Calculated properties

With DFT-PBE, we obtain for the Cl–Si–(μ-O)–Si(CH2)(O)–F dimer configuration with +2% applied strain a strain and crowding energy of 1.27 eV per dimer and an ionisation energy of 5.56 eV.